Task: estimate the PBEsol+DMFT result for HfW2TiO8 (space group Imm2).
Answer: maximum long-time d-shell magnetic moment in the paramagnetic phase 0.136 μ_B and max. d-shell μ_inst 1.230 μ_B

Task: estimate the GGA-PBEsol result for Te substituting for P (site 4 of 6) in RuP3 (space group P-1) (1 in 36).
Answer: energy of substitution 2.9 eV

Q: What does r²SCAN give for a (010)-cut slab of Cs₂HOCl (approximately 9 Å thick, indexed in the ordered unit cell, with Rb on the outermost Cs sites)?
A: The E_vac − E_CBM is 1.0 eV.

Task: estimate the HSE06+D3 result for a nanosheet of Mo₂SSeTe₂ (space group Cm) (1 ML).
Answer: nearest-neighbor distance averaged over all atoms 2.508 angstrom, thickness d from the bottommost to the topmost atom 3.789 angstrom, unit-cell edge length a 3.339 angstrom and b 5.745 angstrom

Task: estimate the GGA-PBEsol result for YFe6Ga6 (space group Immm).
Answer: unit-cell edge length a 4.953 angstrom, b 8.358 angstrom and cell parameter along the c axis 8.525 angstrom

Task: estimate the HSE result for GaRbP (space group C2/m).
Answer: theoretical width of the largest electronic gap close to EF 1.034 eV and theoretical HOMO-LUMO energy gap ΔEHL 1.034 eV

Task: estimate the r²SCAN result for Al substituting for Ta in AlB2-type TaB2 (space group P6/mmm) (5.56% Al).
Answer: electronic density of states near the Fermi level (within about 0.4 eV) 0.303 states/eV per atom

Q: What does GGA-PBEsol give for Ge₂Si₉C (space group Cm)?
A: The theoretical width of the largest electronic gap close to EF is 0.272 eV and the theoretical HOMO-LUMO energy gap ΔEHL is 0.272 eV.

Q: What does GGA-PBEsol give for a Cu atom occupying a Ge lattice site (Cu_{Ge}) in La₄GeAs₂ (space group I4̄2d) (1 out of 4)?
A: The energy of substitution is 2.1 eV.

Task: estimate the r2SCAN+rVV10+SOC result for a SnPb₃Se₂Te₂(010) slab (space group Cm) (8.8 Å slab) (remark: doubtful: it includes the strain energy of another functional's geometry).
Answer: surface formation energy 0.4 J/m²

Task: estimate the r²SCAN result for neutral antisite Zn on the Hf sublattice (Zn_{Hf}) in ZnCuHf₄ (space group P4/mcc) (24-atom supercell, referenced to the pure elements).
Answer: defect formation enthalpy ΔHf 0.4 eV

Task: estimate the PET-OMat-S+D3(BJ) (machine-learned potential) result for a neutral Hg vacancy (site 2 of 4) in Cd4Hg4S5Te3 (space group Pm) (32-atom cell, from the pure elements).
Answer: defect formation enthalpy ΔHf 1.1 eV